1. surface reaction Ta(cyclo[CCHCHCHCH])(CO)4(ads) → Ta(CO)4(ads) + cyclo[CCHCHCHCH](ads) on Al3Ta(110) (Al termination): r2SCAN+rVV10//rev-vdW-DF2 (remark: the same calculation in rev-vdW-DF2 missed its lab check) forward activation barrier from the adsorbed reactant 0.38 eV
2. BOH(a) → OH(a) + B(a) on the Mo(321) facet: rev-vdW-DF2 (remark: this method missed its lab check) forward activation barrier from the adsorbed reactant 0.65 eV
3. formation of CH2* and adsorbed atomic carbon from CH2C* on Ru/Si-terminated RuSi(110) (structure type CsCl): rev-vdW-DF2 (remark: this method missed its lab check) forward activation barrier from the adsorbed reactant 2.20 eV
4. MoOI* → MoO* + I* on the Mo/Si-terminated (110) surface of tetragonal MoSi2: rev-vdW-DF2 (remark: this method missed its lab check; the saddle has no imaginary mode on a rigid slab) forward activation barrier from the adsorbed reactant 1.46 eV
5. PO* → O* + P* on Co(0001): optB88-vdW//rev-vdW-DF2 (remark: the same calculation in rev-vdW-DF2 missed its lab check) forward activation barrier from the adsorbed reactant 0.59 eV
6. CH3C(CH2)NH2(a) → CH2C(CH2)NH2(a) + H(a) on the Cu(111) facet: optB88-vdW//rev-vdW-DF2 (remark: the same calculation in rev-vdW-DF2 missed its lab check) forward activation barrier from the adsorbed reactant 1.23 eV, E_TS relative to the gas-phase reactant 0.32 eV
7. reaction cyclo[CH2CH2CH2CH2CH]* → cyclo[CH2CH2CH2CHCH]* + H* on Al-terminated Al3Ti(110): optB88-vdW//rev-vdW-DF2 (remark: the same calculation in rev-vdW-DF2 missed its lab check) forward activation barrier from the adsorbed reactant 1.11 eV
8. the reaction Al(CH3CH(CH2)CH3)2(Me-amd)* → Al(CH3CH(CH2)CH3)(Me-amd)* + CH3CH(CH2)CH3* on Al/Ni-terminated NiAl(110), Me-amd: N,N'-dimethylacetamidinate: r2SCAN+rVV10//rev-vdW-DF2 (remark: the same calculation in rev-vdW-DF2 missed its lab check) forward activation barrier from the adsorbed reactant 0.27 eV, E_TS relative to the gas-phase reactant -1.40 eV
9. the reaction AlH2* → AlH* + H* on W(110): optB88-vdW//rev-vdW-DF2 (remark: the same calculation in rev-vdW-DF2 missed its lab check) forward activation barrier from the adsorbed reactant 0.11 eV
10. CH3Cl* → CH3* + Cl* on the Si-terminated NiSi2(111) surface: optB88-vdW//rev-vdW-DF2 (remark: the same calculation in rev-vdW-DF2 missed its lab check) forward activation barrier from the adsorbed reactant 0.81 eV, E_TS relative to the gas-phase reactant 0.50 eV
11. MoO2(NH2)Cl* dissociation to MoO2Cl* + NH2* on β-Mo2N(001) (Mo/N termination): r2SCAN+rVV10//rev-vdW-DF2 (remark: the same calculation in rev-vdW-DF2 missed its lab check) forward activation barrier from the adsorbed reactant 0.95 eV
12. H-elimination step cyclo[CCCH2CHCHCCH2CH]* → cyclo[CCCH2CHCHCCHCH]* + H* on an Rh(111) slab: rev-vdW-DF2 (remark: this method missed its lab check) forward activation barrier from the adsorbed reactant 0.53 eV